DFT results

Li2TaSbO6 [R3], (0001) plane strained biaxially by +1%; HSE06@PBE; calculated minimum vertical band gap: 5.467 eV